{"compound": "Y-substituted wurtzite GaN (4.17% cation-site substitution)", "system": "relaxed lattice parameters and positions (zero stress), one Ga₄₆Y₂N₄₈ SQS, no configurational averaging", "method": "hybrid DFT (HSE06)", "remark": "not checked against measurements", "static permittivity perpendicular to c (at fixed strain)": 9.54, "static permittivity along c (at fixed strain)": 10.69}
{"compound": "the gas-phase insertion Pt(CH3)2(cod) + SiCl2 → Pt(SiCl2CH3)(CH3)(cod)", "system": "cod: 1,5-cyclooctadiene", "method": "ωB97M-V//ωB97X-D3(BJ)", "remark": "this method missed its lab check on transition metals' reaction enthalpies", "reaction enthalpy at 298 K [kJ/mol]": -269.2, "Gibbs energy of reaction at 100 °C and 1 bar [kJ/mol]": -203.3, "Gibbs energy of reaction at 200 °C and 1 bar [kJ/mol]": -185.0, "Gibbs energy of reaction at 300 °C and 1 bar [kJ/mol]": -166.8, "Gibbs energy of reaction at 400 °C and 1 bar [kJ/mol]": -148.7}
{"compound": "zinc-blende BAs", "system": "Hf_B defect", "method": "DD-RSH-CAM", "remark": "spin-orbit coupling matters here, and is left out; less sure for a partly filled d or f shell; a charge may not be stable; this method missed its lab check", "transition level above valence band (+1/0) [eV]": 1.37, "transition level below conduction band (+1/0) [eV]": 0.42, "transition level above valence band (0/-1) [eV]": 1.60, "transition level below conduction band (0/-1) [eV]": 0.19}
{"compound": "pristine MgO(100)", "system": "surface Mg atom (bonded to 5 O, and to W of the adsorbate; level with the adsorbate-free surface's top heavy atom) beside intact adsorbed W(CO)6, surface coverage 0.71 nm⁻²", "method": "r²SCAN+rVV10", "shortest bond length Mg-O [Å]": 2.01, "longest bond length Mg-O [Å]": 2.12, "bond length Mg-W (to the adsorbate) [Å]": 3.40}
{"compound": "Al⁺ + Br⁻ ion-pair channel in gas-phase electron–AlBr collisions", "method": "PBE0-D3(BJ)//ωB97X-D3(BJ)", "remark": "not checked against measurements", "thermochemical threshold energy at 0 K [eV]": 7.27}
{"compound": "the gas-phase reaction AsH2(NMe2) → AsH + HNMe2", "method": "CCSD(T)//PBE0-D3(BJ)", "remark": "not checked against measurements; the products need a change of spin", "activation enthalpy at 298 K (one step) [kJ/mol]": 171.6}
{"compound": "clean Ru(0001)", "system": "band of the Ru-S stretch of S bonded to C and three Ru (the lower in wavenumber of 2 such; one mode per cell) at the reacting site after the step EtSH → SEt* + H* (EtSH dissociates at a bond to H), 1.0 nm² per periodic cell", "method": "rev-vdW-DF2", "remark": "such values missed their lab check in r2SCAN+rVV10; the product may have lower forms", "harmonic wavenumber [cm-1]": 306}
{"compound": "a-InGaZnO₄ (cooled at 270 K/ps) with interstitial O", "system": "at a site where it rests at charge 0 as a peroxide ion, with O bonded to Ga at 1.90 Å, Ga at 2.04 Å, and O bonded to In at 2.31 Å, Zn at 2.31 Å, In at 2.63 Å", "method": "HISS", "remark": "a learned potential made the glass; not checked against measurements, and a related check on crystals missed; a single hole may be bound too weakly; one site in one model", "transition level below conduction band (0/-1) [eV]": 0.57, "transition level below conduction band (-1/-2) [eV]": 2.13, "transition level above valence band (0/-1) [eV]": 2.80, "transition level above valence band (-1/-2) [eV]": 1.23}
{"compound": "vacant O site in amorphous In–Ga–Zn oxide (In:Ga:Zn = 1:2:1)", "system": "sample #7, 171 atoms", "method": "r²SCAN + transition-state theory", "remark": "a learned potential made the glass; not checked against measurements", "log10 of the defect's diffusivity in cm²/s (at 100 °C, Fermi level at the conduction band minimum, with trapping at charge 0)": -25.3, "log10 of the defect's diffusivity in cm²/s (at 200 °C, Fermi level at the conduction band minimum, with trapping at charge 0)": -20.3, "log10 of the defect's diffusivity in cm²/s (at 300 °C, Fermi level at the conduction band minimum, with trapping at charge 0)": -17.0, "log10 of the defect's diffusivity in cm²/s (at 400 °C, Fermi level at the conduction band minimum, with trapping at charge 0)": -14.8}
{"compound": "otherwise chlorine-covered germanium (001)-(2×1) surface", "system": "reaction SiH2Cl2(g) → SiHCl2* + H* (dissociative adsorption) at the two atoms of one dimer (bare Ge and bare Ge), in-plane supercell area 2.56 nm²", "method": "HSE06-D3(BJ)//r²SCAN+rVV10 with a ωB97M-V cluster correction", "remark": "not checked against measurements", "adsorption energy before reaction (negative if bound) [eV]": -0.85, "reaction energy (from the separated reactants to the product) [eV]": -1.72}
{"compound": "vapor-phase elimination of atomic F from IrF(CO) to give Ir(CO)", "method": "CCSD(T)//ωB97X-D3(BJ)", "remark": "not checked against measurements", "bond dissociation energy at 0 K [eV]": 4.09}
{"compound": "clean W(110)", "system": "reaction Mo(CO)6 → Mo(CO)5* + CO* at a full inhibitor layer of 2,2,6,6-tetramethyl-3,5-heptanedione (enol) (bound by Hthd → C11H19O2* + ½ H2; 1.3 per nm²), in-plane cell area 1.48 nm²", "method": "r²SCAN+rVV10", "remark": "not checked against measurements", "reaction energy (from the separated reactants to the adsorbed products) [eV]": -3.88}
{"compound": "amorphous La2Si2O7", "system": "reaction Si-O + H2O → Si-OH + H-O of one molecule with one Si-O bond, at one 1.61 Å bond picked for a low transition state, with the attacked Si bonded to 4 O, and the leaving O to 1 Si and 2 La at angles of 115° and 144° to the bond", "method": "transition-state theory on r²SCAN+rVV10", "remark": "not checked against measurements; a learned potential made the glass; other bonds change too; the search is unsure in glasses with a metal; the highest of 2 saddles; the attacked bond doesn't fully break; no tunnelling or back reaction", "log10 of the rate per bond in s⁻¹ (in equilibrium with the gas at 1 bar, 400 °C)": 4.3, "log10 of the rate per bond in s⁻¹ (in equilibrium with the gas at 1 bar, 900 °C)": 4.7}
{"compound": "amorphous SiO₂ surface with an OH density of 4.1 nm⁻²", "system": "tetrakis(dimethylamido)hafnium adsorbed on a full inhibitor layer of CF3COOH (bound by CF3COOH + OH* → C2O2F3* + H2O; 3.4 per nm²), in-plane cell area 1.45 nm², pressure of the gas 10 Pa", "method": "transition-state theory on r²SCAN+rVV10", "remark": "not checked against measurements; one patch of a glass that a learned potential made; the slab has a lower form; with estimated vibrations", "log10 of the equilibrium fractional coverage by the intact molecule, ignoring reactions (250 °C)": -12.9}
{"compound": "ScF3(100) at its fivefold site", "system": "reaction Sc* + PMe3(g) → Sc(PMe3)* at a top Sc atom (originally bonded to 5 F), 1.62 nm² cell", "method": "RPBE//r²SCAN+rVV10", "remark": "not checked against measurements", "reaction energy of the ligand's uptake [eV]": -0.74}
{"compound": "monoclinic Al:HfO₂ (space group P21/c) with 12.5% Al on the cation sublattice, 3.12% compensating vacancies on the O sublattice and sequential dopant filling of adjacent cation layers perpendicular to the polar phase's c axis", "system": "supercell of Hf₂₈Al₄O₆₂, σij = 0 for all components", "method": "DFT-PBEsol", "remark": "not checked against measurements", "mean optical permittivity": 4.70}